Calculated properties

At the transition-state theory on HSE06-D3(BJ)//r2SCAN+rVV10 level, the reaction O-Zr(MeCp)2(OMe)* + H2O → O-Zr(MeCp)2(OH)* + MeOH (co-reactant's ligand exchange; following O-H* + Zr(MeCp)2Me(OMe) → O-Zr(MeCp)2(OMe)* + CH4; the grafted Zr is bonded to one O of the surface) on α-cristobalite SiO2(101) with 4.9 single silanols per nm² (1.63 nm² cell) (remark: r2SCAN+rVV10 missed its lab check on barriers; a higher saddle may lie on the way) shows a log10 of the rate of crossing the barrier in s⁻¹ (from the gas at 1 Torr, per free site, 100 °C) of -3.4, a log10 of the rate of crossing the barrier in s⁻¹ (from the gas at 1 Torr, per free site, 200 °C) of -2.3, a log10 of the rate of crossing the barrier in s⁻¹ (from the gas at 1 Torr, per free site, 300 °C) of -1.7, a log10 of the rate of crossing the barrier in s⁻¹ (from the gas at 1 Torr, per free site, 400 °C) of -1.1, a log10 of the rate constant of crossing the barrier in s⁻¹ (from the adsorbed state, 100 °C) of 1.4 and a log10 of the rate constant of crossing the barrier in s⁻¹ (from the adsorbed state, 200 °C) of 3.6.